Computed values

| crystal | symmetry | theory | remark | enthalpy of mixing ΔH_mix from the F-43m end members BeTe and BeSe [meV/atom] |
|---|---|---|---|---|
| Be₂TeSe | P-4m2 | WC | doubtful: it includes the strain energy of another functional's geometry | 37.37 |